DFT results

When self-trapped holes (a peroxide at charge +2) in amorphous In-Ga-Zn oxide (In:Ga:Zn = 10:1:1) (on atoms within a few Å of an O site at the top of the valence band, originally bonded to Ga at 1.90 Å, Zn at 2.07 Å, In at 2.20 Å, In at 2.27 Å) is calculated with DFT-r2SCAN (remark: a learned potential made the glass; not checked against measurements, and a related check on crystals missed; a single hole may be bound too weakly; one site in one model), the (2+/+) CTL below the CBM is 0.78 eV, the (+/0) CTL below the CBM is 0.88 eV, the (2+/+) CTL above the VBM is 0.11 eV and the (+/0) CTL above the VBM is 0.01 eV.
When gaseous IrF3(NH2)⁻ (triplet, anion of: amidotrifluoroiridium) is calculated with ωB97X-D3(BJ), the maximum Hirshfeld spin population on a single F atom is 0.08 and the Hirshfeld spin population on the NH2 ligand is 0.26.
When cobalt incorporated on the nitrogen sublattice in cubic ZrN (Fm$\bar{3}$m) (rich limits from the elemental reference phases or the onset of spontaneous vacancy formation, neglecting secondary compound phases) is calculated with RPBE on r²SCAN geometries (remark: not checked against measurements), the E$_{sol}$(Co), Zr-rich, μ_Co = E$_{bulk}$(Co) is 1.85 eV and the E$_{sol}$(Co), N-rich, μ_Co = E$_{bulk}$(Co) is 3.82 eV.
We ran RPBE//rev-vdW-DF2 on tetragonal Ta$_3$P (P4$_2$/nbc) (remark: not checked against measurements) and found that its ΔG$_f$ at T = 200 °C (harmonic, reference states: solid Ta, black P) is -0.578 eV atom⁻¹, its ΔG$_f$ at T = 300 °C (harmonic, reference states: solid Ta, black P) is -0.573 eV atom⁻¹ and its ΔG$_f$ at T = 400 °C (harmonic, reference states: solid Ta, black P) is -0.568 eV atom⁻¹.
We ran optB88-vdW//rev-vdW-DF2 on the reaction Cu(hfac)2(g) + 2 [AlI3]2(g) + 4 H2(g) → CuAl2(s) + 2 Al(hfac)I2(g) + 8 HI(g) (hfac: hexafluoroacetylacetonate) (remark: this method missed its lab check, putting depositions too far uphill) and found that its reaction energy (electronic) is 4.60 eV, its free energy of reaction, ΔG$_r$, at 200 °C and a partial pressure of 1 bar for each gas is 2.18 eV, its free energy of reaction, ΔG$_r$, at 300 °C and a partial pressure of 1 bar for each gas is 1.74 eV and its free energy of reaction, ΔG$_r$, at 400 °C and a partial pressure of 1 bar for each gas is 1.30 eV.
When a Pca2_1 ZrO$_2$ (011) slab in vacuum (8 cation layers) (polar axis along c, 1 HCl adsorbed on each surface per 38 Å² cell) is calculated with LDA on r²SCAN+rVV10 geometries (remark: not checked against measurements), the bulk energy difference ΔE, parent phase minus monoclinic (P21/c) phase is 40.1 meV per cation.
When the gas-phase abstraction Pt(CH3)2(cod) + CH3 → Pt(CH2)(CH3)(cod) + CH4 (cod: 1,5-cyclooctadiene) is calculated with transition-state theory with Eckart tunneling on PW6B95-D3(BJ)//ωB97X-D3(BJ) (remark: not checked against measurements), the decadic logarithm of the reaction rate constant in cm³ per molecule per second at 100 °C in the high-pressure limit is -17.1, the decadic logarithm of the reaction rate constant in cm³ per molecule per second at 200 °C in the high-pressure limit is -16.4, the decadic logarithm of the reaction rate constant in cm³ per molecule per second at 300 °C in the high-pressure limit is -15.9 and the decadic logarithm of the reaction rate constant in cm³ per molecule per second at 400 °C in the high-pressure limit is -15.5.
When one aluminum atom incorporated on the cobalt sublattice of CoSi at 4.3 Å below the Co/Si-terminated (100) face is calculated with rev-vdW-DF2, the signed vertical distance of Al above the clean slab's top atoms is -4.31 Å, the off-site relaxation distance of aluminum is 0.04 Å, the r(Al–nearest Si) is 2.47 Å, the r(Al–nearest Co) is 2.54 Å, the q$_{Bader}$(Al) is 2.05 e and the maximum displacement of the host atoms is 0.21 Å.
When the reaction Ru(PhEt)(Et-chd) → Ru(PhEt)* + Et-chd* (Ru(PhEt)(Et-chd) = (1-ethyl-1,4-cyclohexadiene)(ethylbenzene)ruthenium) at a full inhibitor layer of 3-hexyne (bound by hexyne → C6H9* + ½ H2; 3.2 per nm²) on bare Ru(0001) (1.57 nm² cell, gas at 10 Pa) is calculated with transition-state theory on r²SCAN+rVV10 (remark: not checked against measurements; a structure isn't fully relaxed; from a constrained structure, not a true saddle; its electronic state is in doubt; the final products' energy is unknown; the inhibitors move aside, over an unknown barrier; with estimated vibrations), the log10 of the net rate per site in s⁻¹ at 150 °C, ignoring competing reactions is -86.0, the log10 of the net rate per site in s⁻¹ at 250 °C, ignoring competing reactions is -69.6 and the log10 of the net rate per site in s⁻¹ at 350 °C, ignoring competing reactions is -58.5.
When SiMe3(OH) adsorbed on Si(100)-(2×1), with one OH and one H on each dimer, and every OH on the same side of the row (adsorbed as the whole molecule, 0.85 per square nanometre) is calculated with r²SCAN+rVV10, the closest H···O hydrogen-bonding contact, surface O-H as donor is 1.69 Å, the largest change in O–H bond distance upon adsorption is 0.018 Å and the largest change in Si–O bond distance upon adsorption is 0.013 Å.
When bond scission in CH$_2$* yielding CH* + H* on Si-terminated TiSi(210) (axes chosen so that b < c < a) is calculated with optB88-vdW//rev-vdW-DF2 (remark: not checked against measurements), the ΔE of reaction with adsorbates at infinite separation is 0.31 eV.
We ran DFT-r2SCAN on a pair made of a carbon self-interstitial and a carbon self-interstitial in 4H-SiC (P6$_3$mc) (4H polytype, charge 0, Cs symmetry, local vibrational mode: the 5th highest of 7) (remark: may lie within the host's longitudinal optical band) and found that its ω$_{harm}$ is 974 cm^-1 and its harmonic frequency with both ¹²C atoms of the defect replaced by ¹³C is 970 cm^-1.
When MoO2Cl2 adsorbed on a full inhibitor layer of HCOOH (bound by HCOOH + OH* → CHO2* + H2O; 4.1 per nm²) on a-SiO$_2$ (4.1 OH/nm²) (A = 1.45 nm², P = 10 Pa) is calculated with transition-state theory on ωB97M-V//r²SCAN+rVV10 (remark: not checked against measurements; one patch of a glass that a learned potential made; the slab has a lower form; with estimated vibrations), the log10 of the fractional coverage of physisorbed or chemisorbed intact molecules in equilibrium with the gas at 400 °C, not counting reactions is -5.8.
When a Si dangling bond (backed by one Ge, one O and one Si) near the interface of HfO$_2$/SiO$_2$ on Si$_{0.5}$Ge$_{0.5}$(001) strained to Si (0.4 Å into the Si0.5Ge0.5 from interface 4, the lower (001) face of Si0.5Ge0.5 against SiO2, total charge +1, reaction: Si-H + H in a bond of the channel → bare Si + H2) is calculated with HISS (remark: one path at one site in one model; the same calculation in HSE06 missed its lab check), the forward reaction barrier is 1.37 eV, the barrier height for the reverse reaction is 0.96 eV and the ΔE$_{rxn}$ is 0.41 eV.
We ran harmonic transition-state theory on optB88-vdW//rev-vdW-DF2 on the elementary step CF$_2$* + * → CF* + F* on Ir(111) (remark: the same calculation in rev-vdW-DF2 missed its lab check on barriers) and found that its lg(k$_{fwd}$/s⁻¹) at 200 °C is 9.4, its lg(k$_{fwd}$/s⁻¹) at 300 °C is 10.0, its lg(k$_{fwd}$/s⁻¹) at 400 °C is 10.4 and its log10 of the reverse rate constant in s⁻¹ at 300 °C, per site at unit coverages is 4.7.
When an O atom (bonded to 1 In, 1 Ga and 2 Zn at 1.91 to 2.08 Å) in amorphous multicomponent oxide with In, Ga and Zn cations in a mole ratio of 2:2:1 (pristine structure from quench run 2) is calculated with DFT-r2SCAN (remark: such values missed their lab check; a learned potential made the glass), the ¹⁷O C_Q is -1.87 MHz and the η (EFG) is 0.54.
We ran DD-PBE0 on HSE06 geometries on a vacancy of Sn next to interstitial H in rutile SnO2 (P42/mnm) (charge -2, spin 1/2, about C1 symmetry, nucleus: Sn with 6 O at 2.05 to 2.08 Å, 4.0 Å from the atom with the most spin) and found that its Voronoi atomic spin population ρ is 0.000 electrons.
We ran r²SCAN + T-matrix and Boltzmann transport on S on P's site in zinc-blende AlP (F-43m) (charge +1, no free-carrier scattering) (remark: this method missed its lab check on dopants that give free carriers; the defect's scattering is probably a little low) and found that its k$_L$ (300 K, defect conc. 1e17 cm⁻³) is 106 W/m·K, its phonon thermal conductivity at 300 K and a defect density of 1 × 10¹⁸ cm⁻³ is 106 W/m·K, its κ$_{ph}$ (T = 300 K, n$_{def}$ = 1 × 10¹⁹ cm⁻³) is 105 W/m·K, its k$_{ph}$ (300 K, defect conc. 1e20 cm⁻³) is 98.0 W/m·K and its phonon heat conductivity for 1 × 10²¹ defects per cubic centimeter at 300 K is 69.5 W/m·K.
When substitutional Mo at a top-layer Si site of the Si-terminated tetragonal WSi$_2$(112) surface is calculated with rev-vdW-DF2, the signed vertical distance of Mo above the clean slab's top atoms is 0.06 Å, the off-site relaxation distance of molybdenum is 0.07 Å, the r(Mo–nearest Si) is 2.57 Å, the r(Mo–nearest W) is 2.60 Å, the q$_{Bader}$(Mo) is 0.30 e and the maximum displacement of the host atoms is 0.15 Å.
When tantalum incorporated on the zinc sublattice in wurtzite ZnO (defect charge +3, conc. 1E20 cm-3, w/o free-carrier scattering, directional avg.) is calculated with PBEsol (partly with r²SCAN force constants) + T-matrix and Boltzmann transport (remark: the same calculation in r2SCAN missed its lab check on dopants that give free carriers; the defect's scattering is probably a little low), the phonon thermal conductivity at 300 K with mean free paths limited to 20 nm by boundary scattering is 6.99 W/m·K, the phonon thermal conductivity at 300 K with mean free paths limited to 100 nm by boundary scattering is 10.7 W/m·K and the phonon thermal conductivity at 300 K with mean free paths limited to 1000 nm by boundary scattering is 14.8 W/m·K.
We ran PBE0-D3(BJ)//ωB97X-D3(BJ) on the gas-phase dissociative ionization e⁻ + MgCp(SH) → Mg(SH)⁺ + Cp + 2 e⁻ (remark: not checked against measurements) and found that its E$_{th}$ (thermochemical, 0 K) is 10.82 eV.
When a parallel bilayer of SnSe2 on GaSe midway between AbbA BcA and AbbA CaB stacking (stacking sequence read from the bottom up, capital letters denote anions, lattice-matched by strain) is calculated with DFT (LDA) (remark: not checked against measurements), the stacking energy relative to AbbA BcA is 19.82 meV per unit cell, the spacing of the atomic planes bounding the van der Waals gap is 3.132 Å and the potential step (top vacuum minus bottom vacuum) is -71.3 mV.
When the removal of one surface atom as TiF(g) on initially bare TiN(100), after adsorbing 2.8 F per nm² (0.71 nm² cell) is calculated with r²SCAN+rVV10 (remark: not checked against measurements; an upper bound), the E$_{removal}$ (easiest site found, any ligands from the surface) is 7.67 eV.
When the gas-phase reaction GeH3(NHtBu) → GeH3(NH2) + Me2C=CH2 is calculated with CCSD(T)//PBE0-D3(BJ) (remark: not checked against measurements), the ΔH$_{rxn}$ at 298 K is 63.2 kJ mol⁻¹.